Relaxed structures from a DFT study of Au on Ga's site at the Ga core of the 90° Shockley partial in GaAs (F-43m)

They can include metastable forms and reference structures, such as a clean host or a free molecule. Learned potentials proposed many of the starting structures, and made any amorphous part.

The defect in the dipole's cell (As288AuGa287, charge +3, net moment 1 μB), relaxed in r2SCAN:
576
Lattice="19.6274 -19.6999 0.0151 21.968 19.6999 -0.0305 0 0 16.0337" pbc="T T T"
Ga 22.734 -15.982 0.014
As 15.678 -13.538 0.012
As 22.621 -13.528 0.007
Ga 17.996 -12.712 0.013
Ga 24.89 -12.652 0.006
As 10.982 -10.267 0.024
As 17.967 -10.254 0.009
Ga 20.282 -9.431 0.006
As 20.321 -6.974 0.003
As 27.199 -6.97 -0.002
Ga 29.507 -6.189 0.018
Ga 22.636 -6.144 0
Ga 8.674 -6.049 0.019
As 22.758 -3.685 -0.004
As 29.564 -3.734 0.01
As 8.671 -3.539 0.019
Ga 3.867 -2.855 0.015
As 18.486 -0.429 -0.008
Ga 1.186 0.433 0
Ga 13.944 0.459 -0.003
As 35.448 2.822 0.002
As 21.12 2.872 -0.01
Ga 16.566 3.688 -0.008
Ga 23.46 3.716 -0.011
Ga 37.759 3.706 -0.012
As 16.667 6.138 0.001
As 30.596 6.099 0.03
As 23.579 6.173 -0.005
Ga 32.935 6.944 0
Ga 12.149 7.017 -0.011
Ga 18.976 6.967 -0.005
Ga 25.914 6.989 0
As 12.14 9.438 -0.007
As 19.016 9.421 0
As 25.967 9.459 -0.002
Ga 14.441 10.221 0.027
Ga 21.32 10.261 -0.008
Ga 28.298 10.288 0.011
As 21.299 12.722 -0.011
As 28.311 12.775 -0.004
Ga 16.701 13.468 -0.01
Ga 23.607 13.551 -0.013
As 23.519 16.014 -0.023
Ga 18.865 16.798 -0.022
As 3.588 -0.39 0.051
Ga 30.58 3.614 0.083
As 14.413 12.655 0.068
Ga 31.878 -3.013 0.214
Au 8.28 0.524 0.33
As 32.434 -0.625 0.725
As 34.73 -0.619 1.738
Ga 10.448 0.677 1.798
As 28.783 -0.471 1.945
Ga 24.306 0.431 1.927
As 16.992 -16.819 2.007
Ga 19.292 -15.983 2.012
As 19.169 -13.533 2.011
As 26.033 -13.454 2.003
Ga 14.468 -12.758 2.018
Ga 21.468 -12.706 2.011
As 14.466 -10.277 2.016
As 21.435 -10.253 2.006
As 28.299 -10.211 2
Ga 30.618 -9.486 2.007
Ga 9.815 -9.41 2.029
Ga 16.798 -9.444 2.015
Ga 23.731 -9.417 2.008
As 30.61 -7.064 2.008
As 16.841 -6.975 2.018
As 23.765 -6.968 2.003
As 9.838 -6.913 2.026
Ga 19.175 -6.156 2.008
Ga 26.069 -6.159 2
Ga 12.196 -6.132 1.988
As 12.283 -3.662 1.963
As 19.298 -3.695 2.011
As 26.163 -3.705 1.994
As 5.09 -3.643 2.023
Ga 35.115 -3.036 2.006
Ga 14.675 -2.87 1.992
Ga 21.635 -2.858 1.996
Ga 28.469 -2.926 2.01
As 15.02 -0.423 1.999
As 21.944 -0.409 1.977
Ga 17.374 0.409 1.99
Ga 39.305 0.432 1.956
As 4.246 2.892 2.008
As 17.666 2.855 1.994
As 24.618 2.876 1.982
As 10.86 3.06 1.991
Ga 34.153 3.565 2.006
Ga 19.989 3.696 1.99
Ga 26.997 3.67 1.993
Ga 6.476 3.811 1.989
Ga 13.184 3.759 1.998
As 20.11 6.15 1.998
As 27.079 6.139 1.997
As 34.098 6.064 1.995
As 13.242 6.193 2
Ga 29.43 6.936 2.038
Ga 15.551 6.967 2.006
Ga 22.426 6.989 1.997
Ga 8.683 7.07 1.978
As 15.575 9.406 2.023
As 22.476 9.45 1.998
As 29.462 9.426 2.014
Ga 17.87 10.233 2.004
Ga 24.796 10.278 1.998
As 17.841 12.683 2.003
As 24.789 12.746 1.993
Ga 20.129 13.523 1.992
Ga 27.113 13.581 1.998
As 20.028 15.979 1.979
Ga 22.312 16.819 1.974
As 22.012 19.279 1.955
Ga 32.898 -6.294 2.115
Ga 7.438 -2.798 2.073
Ga 4.758 0.464 2.057
As 31.703 2.769 2.135
As 32.861 -3.866 2.239
As 7.189 -0.341 2.367
Ga 31.03 0.397 2.451
As 11.544 -0.372 3.755
As 38.097 -0.433 3.897
Ga 27.633 0.407 3.899
Ga 35.705 0.412 3.871
As 20.439 -16.823 4.016
Ga 22.719 -15.981 4.028
As 15.674 -13.55 4.016
As 22.61 -13.533 4.017
Ga 17.993 -12.721 4.013
Ga 24.887 -12.689 4.024
As 10.98 -10.278 4.028
As 17.969 -10.263 4.013
As 24.857 -10.248 4.012
Ga 13.308 -9.425 4.021
Ga 20.284 -9.437 4.01
Ga 27.148 -9.444 4.008
As 20.324 -6.98 4.007
As 27.156 -7.018 4.007
As 13.338 -6.941 4.018
Ga 29.47 -6.321 4.011
Ga 8.673 -6.059 4.043
Ga 15.685 -6.131 4.022
Ga 22.635 -6.146 4.005
As 29.463 -3.909 3.998
As 36.25 -3.768 4.027
As 15.781 -3.659 4.037
As 22.753 -3.692 3.998
Ga 3.816 -2.874 4.009
Ga 18.153 -2.86 4.012
Ga 25.068 -2.869 3.994
Ga 11.122 -2.804 3.962
As 3.496 -0.414 3.982
As 18.432 -0.409 4.032
As 25.327 -0.416 3.968
Ga 1.156 0.428 3.974
Ga 13.899 0.431 3.988
Ga 20.808 0.422 3.994
As 28.136 2.828 4.02
As 14.252 2.872 3.983
As 21.119 2.869 3.99
As 35.418 2.852 3.992
As 7.533 3.017 4.022
Ga 16.563 3.687 4
Ga 23.462 3.701 3.986
Ga 37.756 3.694 3.974
Ga 9.779 3.9 4.023
As 16.664 6.138 4.009
As 23.579 6.162 3.995
As 9.816 6.306 3.984
Ga 32.935 6.928 4.008
Ga 12.129 7.024 4.005
Ga 18.97 6.962 4.001
Ga 25.914 6.98 3.998
As 12.131 9.449 4.007
As 19.011 9.413 4.004
As 25.963 9.45 3.999
Ga 14.442 10.199 4.035
Ga 21.311 10.251 4.001
Ga 28.295 10.281 4.011
As 21.285 12.708 3.996
As 28.306 12.767 4.003
Ga 16.698 13.482 4.014
Ga 23.589 13.533 3.992
As 23.484 15.991 3.98
Ga 18.866 16.816 3.974
As 8.69 -3.552 4.066
Ga 30.563 3.605 4.13
As 30.589 6.091 4.071
As 14.43 12.626 4.076
Ga 31.673 -3.038 4.242
Ga 8.035 0.649 4.472
As 31.152 -0.635 4.77
Ga 10.249 0.636 5.528
As 28.845 -0.617 5.757
As 34.793 -0.482 5.922
Ga 39.256 0.416 5.914
As 10.921 2.965 5.945
As 21.986 19.281 5.939
As 16.957 -16.832 6.013
Ga 19.262 -15.996 6.016
As 19.154 -13.543 6.019
As 26.024 -13.474 6.039
Ga 14.507 -12.719 6.025
Ga 21.453 -12.714 6.02
As 14.487 -10.252 6.02
As 21.426 -10.261 6.016
As 28.297 -10.213 6.016
Ga 30.611 -9.47 6.028
Ga 9.816 -9.428 6.035
Ga 16.814 -9.434 6.016
Ga 23.721 -9.427 6.015
As 16.855 -6.972 6.011
As 23.753 -6.98 6.011
As 30.609 -7.043 6.036
As 9.831 -6.937 6.04
Ga 19.185 -6.152 6.01
Ga 26.056 -6.186 6.013
Ga 12.168 -6.08 6.022
As 4.996 -3.719 6.016
As 19.308 -3.695 6.004
As 26.126 -3.743 6.008
As 12.215 -3.582 6.029
Ga 28.427 -3.021 5.984
Ga 21.641 -2.859 6.002
Ga 35.092 -2.945 6.015
Ga 7.293 -2.841 6.035
Ga 14.618 -2.795 6.048
As 21.932 -0.41 5.996
Ga 17.252 0.42 6.037
Ga 24.267 0.441 5.985
As 4.208 2.887 6.026
As 17.668 2.858 6.004
As 24.594 2.883 6
Ga 13.209 3.748 5.994
Ga 19.992 3.687 5.996
Ga 26.959 3.694 5.996
Ga 34.235 3.68 6.036
Ga 6.453 3.791 6.032
As 20.107 6.144 6.004
As 34.152 6.142 6.011
As 13.25 6.184 5.996
As 27.064 6.153 6.01
Ga 15.553 6.971 6.018
Ga 22.423 6.972 6
Ga 29.411 6.957 6.047
Ga 8.675 7.064 5.995
As 15.576 9.408 6.037
As 22.463 9.43 6.004
As 29.451 9.434 6.022
Ga 17.873 10.224 6.009
Ga 24.78 10.246 6.003
As 17.847 12.668 6.007
As 24.751 12.706 5.998
Ga 20.126 13.527 5.998
Ga 27.065 13.523 5.999
As 20.019 15.985 5.984
Ga 22.301 16.821 5.982
Ga 32.907 -6.284 6.09
As 14.83 -0.335 6.133
Ga 4.432 0.427 6.056
As 31.905 2.82 6.149
As 32.877 -3.852 6.17
As 6.688 -0.438 6.163
Ga 32.56 0.44 6.456
As 10.134 -0.41 7.754
Ga 10.814 -2.804 7.945
As 25.486 -0.412 7.923
Ga 27.886 0.422 7.889
Ga 35.947 0.385 7.881
Ga 9.844 3.83 7.936
As 20.411 -16.826 8.028
Ga 22.688 -15.978 8.026
As 15.679 -13.547 8.029
As 22.605 -13.526 8.027
Ga 17.995 -12.719 8.027
Ga 24.878 -12.654 8.022
As 10.981 -10.272 8.042
As 17.97 -10.26 8.021
As 24.869 -10.215 8.022
Ga 13.31 -9.43 8.022
Ga 20.283 -9.433 8.02
Ga 27.17 -9.408 8.019
As 20.326 -6.976 8.015
As 27.199 -6.966 8.021
As 13.351 -6.948 8.005
Ga 8.594 -6.156 8.036
Ga 29.509 -6.19 8.033
Ga 15.699 -6.148 8.013
Ga 22.638 -6.142 8.014
As 36.242 -3.792 8.004
As 8.508 -3.694 8.034
As 15.816 -3.686 8.001
As 22.762 -3.683 8.006
As 29.568 -3.735 8.026
Ga 3.8 -2.89 8.027
Ga 18.175 -2.869 8.008
Ga 25.08 -2.852 8.004
As 18.462 -0.42 7.995
As 38.252 -0.437 7.966
Ga 1.06 0.417 8.029
Ga 20.803 0.424 7.987
As 35.445 2.817 8.02
As 7.616 2.905 7.997
As 21.115 2.869 8.006
As 28.172 2.858 7.978
As 14.343 2.997 8.009
Ga 23.453 3.706 8.004
Ga 37.756 3.698 8.005
Ga 16.63 3.754 8.01
As 30.595 6.097 8.046
As 9.825 6.25 7.975
As 16.7 6.186 8.02
As 23.568 6.159 8.01
Ga 32.936 6.939 8.017
Ga 12.13 7.008 7.994
Ga 18.997 6.991 8.011
Ga 25.901 6.967 8.016
As 12.133 9.431 8.004
As 19.02 9.436 8.017
As 25.941 9.428 8.014
Ga 14.434 10.217 8.041
Ga 28.268 10.239 8.027
Ga 21.318 10.259 8.009
As 21.281 12.713 8.006
As 28.244 12.706 8.012
Ga 16.7 13.468 8.006
Ga 23.582 13.529 8.003
As 23.469 15.985 7.995
Ga 18.867 16.798 7.996
As 3.383 -0.44 8.063
Ga 7.861 0.438 8.071
Ga 30.579 3.613 8.098
As 14.412 12.653 8.084
Ga 31.882 -3.013 8.231
Ga 13.846 0.617 8.257
As 32.441 -0.624 8.742
Ga 11.602 0.681 9.316
As 34.737 -0.62 9.757
As 12.23 -3.562 9.904
Ga 24.314 0.433 9.934
As 10.974 2.987 9.902
Ga 6.458 3.784 9.945
As 16.98 -16.824 10.033
Ga 19.276 -15.985 10.037
As 19.162 -13.534 10.032
As 26.028 -13.482 10.008
Ga 14.468 -12.763 10.032
Ga 21.458 -12.704 10.028
As 14.469 -10.283 10.023
As 21.432 -10.251 10.024
As 28.3 -10.238 10.015
Ga 16.801 -9.451 10.024
Ga 30.612 -9.492 10.018
Ga 9.818 -9.417 10.048
Ga 23.726 -9.411 10.022
As 30.608 -7.069 10.024
As 16.849 -6.985 10.017
As 23.764 -6.963 10.02
As 9.835 -6.922 10.032
Ga 19.18 -6.16 10.017
Ga 26.068 -6.152 10.018
Ga 12.176 -6.065 9.979
As 5.01 -3.703 10.043
As 19.311 -3.699 10.01
As 26.162 -3.7 10.011
Ga 35.116 -3.038 10.025
Ga 21.643 -2.856 10.006
Ga 28.47 -2.926 10.025
Ga 14.673 -2.834 9.991
As 28.781 -0.47 9.958
As 21.958 -0.407 9.973
Ga 4.515 0.431 10.039
Ga 17.448 0.416 10.042
Ga 39.288 0.427 10.002
As 4.217 2.885 10.008
As 17.692 2.867 10.017
As 24.619 2.877 9.999
Ga 34.153 3.562 10.025
Ga 20.004 3.699 10.016
Ga 26.997 3.669 10.011
Ga 13.222 3.86 9.978
As 27.078 6.137 10.016
As 34.097 6.061 10.013
As 20.116 6.152 10.016
As 13.269 6.266 10.015
Ga 8.685 7.036 9.974
Ga 15.579 7.003 10.024
Ga 22.427 6.984 10.016
As 15.586 9.432 10.041
As 22.467 9.44 10.016
As 29.46 9.42 10.032
Ga 17.879 10.248 10.024
Ga 24.783 10.257 10.017
As 17.842 12.693 10.024
As 24.757 12.718 10.012
Ga 20.129 13.526 10.015
Ga 27.072 13.535 10.017
As 20.021 15.979 10.004
Ga 22.302 16.816 10.005
As 21.987 19.275 10.029
Ga 32.897 -6.297 10.131
Ga 7.335 -2.89 10.074
As 6.877 -0.435 10.088
As 15.135 -0.41 10.051
Ga 29.43 6.932 10.057
As 31.702 2.77 10.153
As 32.861 -3.868 10.257
Ga 31.03 0.397 10.464
As 11.522 -0.325 11.706
As 38.089 -0.434 11.94
Ga 27.633 0.408 11.914
Ga 35.7 0.412 11.898
Ga 9.874 3.806 11.909
As 20.442 -16.822 12.038
Ga 22.721 -15.978 12.035
As 15.673 -13.55 12.034
As 22.608 -13.531 12.032
Ga 17.992 -12.721 12.033
Ga 24.883 -12.686 12.016
As 10.981 -10.277 12.046
As 17.968 -10.263 12.029
As 24.856 -10.246 12.023
Ga 13.308 -9.424 12.017
Ga 20.282 -9.437 12.027
Ga 27.15 -9.449 12.014
As 20.324 -6.98 12.023
As 27.155 -7.021 12.021
As 13.343 -6.939 11.988
Ga 29.469 -6.323 12.027
Ga 15.698 -6.152 12.018
Ga 8.677 -6.056 12.041
Ga 22.634 -6.143 12.021
As 29.461 -3.911 12.015
As 36.248 -3.769 12.049
As 15.811 -3.689 12.003
As 22.753 -3.688 12.014
As 8.704 -3.542 12.039
Ga 18.182 -2.871 12.013
Ga 25.068 -2.864 12.011
Ga 11.146 -2.781 11.964
As 18.541 -0.427 12.037
As 25.327 -0.412 11.983
Ga 1.165 0.43 12.045
Ga 13.96 0.423 12.012
Ga 20.88 0.424 12.012
As 28.137 2.83 12.039
As 14.252 2.885 11.976
As 21.135 2.874 12.016
As 35.416 2.852 12.014
As 7.569 3.055 11.994
Ga 16.568 3.69 12.012
Ga 23.472 3.707 12.009
Ga 37.753 3.694 11.998
As 16.673 6.143 12.025
As 9.829 6.236 11.97
As 23.585 6.167 12.016
Ga 32.935 6.929 12.027
Ga 12.125 7.031 12.013
Ga 18.979 6.966 12.019
Ga 25.919 6.984 12.018
As 19.015 9.418 12.022
As 12.124 9.453 12.026
As 25.967 9.454 12.018
Ga 21.316 10.255 12.021
Ga 28.299 10.284 12.028
As 21.288 12.712 12.019
As 28.309 12.771 12.016
Ga 16.697 13.482 12.036
Ga 23.592 13.536 12.018
As 23.488 15.995 12.01
Ga 18.865 16.816 12.001
Ga 3.822 -2.875 12.051
As 3.514 -0.411 12.089
Ga 7.536 0.667 12.085
Ga 30.562 3.606 12.149
As 30.589 6.092 12.091
Ga 14.441 10.198 12.053
As 14.427 12.625 12.095
Ga 31.672 -3.038 12.259
As 31.148 -0.636 12.785
As 28.842 -0.618 13.774
Ga 10.943 0.708 13.798
As 34.78 -0.483 13.943
As 16.967 -16.826 14.035
Ga 19.276 -15.992 14.039
As 19.157 -13.539 14.04
As 26.034 -13.444 14.033
Ga 14.505 -12.715 14.038
Ga 21.458 -12.713 14.039
As 21.425 -10.26 14.035
As 14.484 -10.249 14.026
As 28.305 -10.222 14.017
Ga 30.614 -9.466 14.048
Ga 16.813 -9.436 14.032
Ga 23.721 -9.427 14.027
As 16.856 -6.977 14.024
As 23.75 -6.98 14.027
As 9.845 -6.915 14.046
Ga 19.186 -6.157 14.027
Ga 26.055 -6.187 14.026
Ga 12.2 -6.125 14.008
As 5.081 -3.655 14.041
As 19.313 -3.7 14.021
As 26.122 -3.744 14.024
As 12.29 -3.646 13.98
Ga 28.424 -3.022 14
Ga 14.686 -2.868 14.02
Ga 21.647 -2.859 14.021
Ga 35.087 -2.945 14.034
Ga 7.412 -2.788 14.029
As 15.023 -0.418 14.033
As 21.96 -0.411 14.029
Ga 17.39 0.414 14.021
Ga 24.286 0.444 14.012
Ga 39.266 0.422 13.951
As 4.25 2.897 14.022
As 17.669 2.86 14.019
As 24.604 2.887 14.022
As 10.898 3.084 13.985
Ga 19.998 3.696 14.018
Ga 26.965 3.699 14.016
Ga 6.479 3.825 14.048
Ga 13.235 3.779 13.981
As 34.151 6.143 14.029
As 13.255 6.207 14.011
As 20.114 6.152 14.023
As 27.07 6.16 14.03
Ga 8.696 7.049 13.979
Ga 15.564 6.976 14.031
Ga 22.432 6.986 14.02
As 22.479 9.446 14.023
As 29.458 9.446 14.041
Ga 17.877 10.227 14.027
Ga 24.799 10.272 14.023
As 17.852 12.671 14.027
As 24.788 12.74 14.019
Ga 20.132 13.532 14.019
Ga 27.112 13.57 14.022
As 20.029 15.99 14.008
Ga 22.314 16.827 14.011
As 22.005 19.286 13.996
Ga 9.819 -9.413 14.052
As 30.607 -7.041 14.055
Ga 32.906 -6.284 14.108
Ga 4.681 0.458 14.074
Ga 34.233 3.682 14.055
Ga 29.415 6.966 14.068
As 15.579 9.412 14.056
As 32.873 -3.852 14.188
As 7.136 -0.311 14.211
As 31.904 2.821 14.168
Ga 32.551 0.441 14.474
As 11.496 -0.38 15.875
Ga 27.888 0.42 15.911
Ga 35.937 0.389 15.896
As 20.451 -16.819 16.04
As 24.872 -10.212 16.033
Ga 13.316 -9.44 16.037
Ga 27.175 -9.413 16.025
As 13.358 -6.967 16.019
Ga 15.704 -6.163 16.032
As 36.241 -3.792 16.02
As 15.827 -3.702 16.026
Ga 11.101 -2.854 15.983
Ga 18.184 -2.878 16.027
Ga 25.078 -2.855 16.024
As 25.489 -0.414 15.952
As 38.238 -0.439 15.98
Ga 20.822 0.424 16.016
As 14.234 2.896 16.014
As 28.174 2.858 15.997
As 7.608 3.005 16.023
Ga 9.813 3.912 16.023
As 9.83 6.317 15.997
